{"formula": "In4Al2As3Sb3", "sg": "P3m1, No. 156", "case": "Si_Sb defect (site 3 of 3), 1/9 substitution", "xc": "MACE-MPA-0 (machine-learned potential)", "ΔE_sub [eV]": 0.86}